Simulation summary

tetragonal LaCuTe$_2$ (No. 113)
functional: r2SCAN+rVV10
electron density-of-states effective mass: 0.41 m₀
N$_c$ at 300 K: 6.7e+18 cm^-3
spacing of the two lowest CBs: 0.22 eV
hole effective mass m$_p$*: 1.0 m₀
effective hole mass for density of states calculations: 2.0 m₀
300 K effective density of valence-band states N$_V$: 7.1e+19 cm^-3